Calculated properties

Formula; Case; Functional; Remark; EB(Zr 3d) − EB(Zr 3d, perfect crystal) [eV]
monoclinic zirconium dioxide; native Zr interstitial, charge +2, atom: Zr with 7 O at 2.12 to 2.48 Å and 2 Zr at 2.56 to 2.82 Å, part of the defect; PBEsol ΔSCF on r2SCAN geometries; such values missed their lab check, which had only other elements; -1.54